Crystal; Symmetry; Theory; G [GPa]; E [GPa]
Sn2IrLi; Fm-3m, cubic; r²SCAN; 20; 58
CoRu3In; Cm; r²SCAN; 88; 229
Ca16Mg7TiBi16; P1; r2SCAN+rVV10; 21; 51
ScTi3N4; Cmmm; r²SCAN; 194; 471
Th2SbP; R-3m; r²SCAN; 46; 119
Cu2BeSnSe4; I-4; r²SCAN; 31; 81
Cs2Se2; Pbam, orthorhombic; r2SCAN+rVV10; 10; 26
WFe15P64; P1; r²SCAN; 124; 289
GdTa3O9; Pnma; r²SCAN; 109; 272
IrCuAl2; P4/mmm; r2SCAN+rVV10; 96; 247
Cd2ZnTe2Se; Cc; r2SCAN+rVV10; 17; 46
MnLaSbO6; P312, trigonal; r²SCAN; 61; 161